Calculated properties

Q: What does a collision-limit estimate on r2SCAN-D4//PBE0-D3(BJ) with Lindemann falloff give for the gas-phase reaction CH3CH2NH2 → CH2NH2 + CH3 (remark: not checked against measurements)?
A: The log10 of an upper bound on the rate constant in s⁻¹ at 300 °C, in 100 Pa of N2 is -10.0.

Task: estimate the result of a collision-limit estimate on PBE0-D3(BJ) with Lindemann falloff for the gas-phase reaction Cu(P(CH3)3)Cp → CuCp + P(CH3)3 (remark: not checked against measurements).
Answer: log10 of an upper bound on the rate constant in s⁻¹ at 300 °C, in 100 Pa of N2 -2.7